4H-SiC:B (P63mc, 0.781% of Si sites, [B] = 3.8×10²⁰ cm⁻³), periodic array of neutral dopants, site beside 4 C (hexagonal), at the undoped r2SCAN lattice, site symmetry 3m | r2SCAN meta-GGA (remark: not checked against measurements; another form is close in energy, and other methods may prefer it) | mean B nearest-neighbour bond length: 1.770 angstrom | d_min(B–NN): 1.760 angstrom | maximum B–ligand bond length: 1.773 angstrom | magnitude of the B off-centring from the lattice site: 0.01 angstrom | mean bond distance between the atom to be replaced and its first neighbours in the perfect host crystal: 1.888 angstrom | average relative lattice constant change expected on relaxing the supercell: -0.079 %
Ge:B (Fd-3m, [B] = 8.1×10²⁰ cm⁻³, 1.85% of Ge sites), ordered array of charge-neutral dopants, undoped r2SCAN cell parameters, dopant point group -43m | r2SCAN meta-GGA (remark: not checked against measurements) | mean B nearest-neighbour bond length: 2.178 angstrom | magnitude of the B off-centring from the lattice site: 0.00 angstrom | mean bond distance between the atom to be replaced and its first neighbours in the perfect host crystal: 2.458 angstrom
SiGe:B (F-43m, N_B = 2.2×10²⁰ cm⁻³, 0.926% of Si sites), ordered alloy at its undoped r2SCAN lattice constants, regularly spaced neutral dopants with local -43m symmetry | r2SCAN meta-GGA (remark: not checked against measurements) | mean B nearest-neighbour bond length: 2.146 angstrom | magnitude of the B off-centring from the lattice site: 0.00 angstrom | mean bond distance between the atom to be replaced and its first neighbours in the perfect host crystal: 2.402 angstrom
SiGe:B (F-43m, N_B = 2.2×10²⁰ cm⁻³, 0.926% of Ge sites), ordered alloy at its undoped r2SCAN lattice constants, regularly spaced neutral dopants with local -43m symmetry | r2SCAN meta-GGA (remark: not checked against measurements) | mean B nearest-neighbour bond length: 2.088 angstrom | magnitude of the B off-centring from the lattice site: 0.00 angstrom | mean bond distance between the atom to be replaced and its first neighbours in the perfect host crystal: 2.402 angstrom